At the DFT (r2SCAN) level, a (001)-oriented AmI₂ surface [P2₁/c] (15.2 Å film) shows an electron affinity (EA) of 2.61 eV.
According to optPBE-vdW, a (100)-oriented AlAsIn₄P₄ surface [I4̄m2] (8.3 Å film) has an electron affinity (EA) of 4.11 eV.
At the SG4 level, a (010)-oriented CaLa₂O₆Zr surface [P2₁/c] (9.0 Å film) shows an electron affinity (EA) of 1.79 eV.
At the r2SCAN+rVV10 level, a (112̄0)-oriented AgOSeY surface [R3̄m] (3.9 Å film) shows an electron affinity (EA) of 3.78 eV.
At the DFT-PBEsol level, a (010)-oriented FeGeOS surface [P2₁2₁2₁] (3.6 Å film) shows an electron affinity (EA) of 4.48 eV.
At the DFT-PBEsol level, the (110) surface of Sn2Zr3Se8 [C2/m] (13.3 Å film) shows an electron affinity (EA) of 4.67 eV.
According to DFT (r2SCAN), a (112̄0)-oriented ClHLi₂ surface [R3̄m] (15.0 Å film) has an electron affinity (EA) of 1.42 eV.
According to DFT (LDA), a (100)-oriented BiCaLi surface [Pnma] (15.4 Å film) has an electron affinity (EA) of 3.13 eV.
At the DFT-PBEsol level, the (110) surface of Sc4Te4Se [C2/m] (3.8 Å film) shows an electron affinity (EA) of 4.08 eV.
According to SOGGA, the (11-20) surface of RbMgSbBr6 [P312] (3.5 Å film) (remark: doubtful: the cell's symmetry or starting geometry may have kept it from a lower structure) has an electron affinity (EA) of 4.12 eV.
According to TPSS, a (100)-oriented GeSi₂Sn surface [Ama2] (8.0 Å film, hydrogen-capped) has an electron affinity (EA) of 3.56 eV.
At the vdW-DF3-opt2 level, a (110)-oriented film of CFLaN₂ (about 13 Å thick (on the ordered crystal's own axes)) shows an electron affinity (EA) of 2.66 eV.
According to EV93, a (010)-oriented FO₇Ta₃ surface [Cmmm] (16.0 Å film) has an electron affinity (EA) of 2.47 eV.
According to r2SCAN+SOC, a (112̄0)-oriented Cd₂P₂Ra surface [P3̄m1] (11.0 Å film) has an electron affinity (EA) of 3.06 eV.
At the DFT (r2SCAN) level, a (010)-oriented Cd₂HgS₅Zn₂ surface [Cm] (7.9 Å film) shows an electron affinity (EA) of 4.17 eV.
According to r2SCAN+D3(BJ)+SOC, a sheet of Sn2PtS6 [C2/m] (2 layers) has an electron affinity (EA) of 4.86 eV.